Simulation summary

orthorhombic distrontium copper trioxide (Sr<sub>2</sub>CuO<sub>3</sub>) in Immm, orthorhombic, biaxial ε<sub>∥</sub> = +1%, (010) plane | HSE06 (remark: without LO-TO splitting) | highest zone-center phonon 537 cm⁻¹
monoclinic ordered K<sub>0.5</sub>Na<sub>0.5</sub>SbO<sub>2</sub> in C2, monoclinic | MACE-MPA-0 (machine-learned potential) | elastic Debye temperature 186.5 K